First-principles data

Crystal  Case  Method  Remark  Arrhenius activation energy of the reaction from the adsorbed state at 250 °C [eV]  Common logarithm of the forward reaction rate coefficient (per second, from the adsorbed state) at 250 °C  Decadic logarithm of the reverse reaction rate constant, k in s⁻¹, at 250 °C  log10 of the reactive uptake coefficient at 250 °C
a-SiO2 (4.1 OH/nm²)  reaction [C5H13O2Si]* + Mo(cht)(CO)3 → [C5H13O2Si]Mo(cht)(CO)2* + CO (Mo(cht)(CO)3 = tricarbonyl(cycloheptatriene)molybdenum) at a full inhibitor layer of trimethoxy(propyl)silane (bound by Si(nPr)(OMe)3 + H* → SiC5H13O2* + CH4O; 2.8 per nm²), 1.45 nm² periodic slab, gas held at 10 Pa  transition-state theory on ωB97M-V//r2SCAN+rVV10  not checked against measurements; an unconfirmed saddle; one patch of a glass that a learned potential made; the slab has a lower form; with estimated vibrations  1.56  -2.5  10.0  -15.2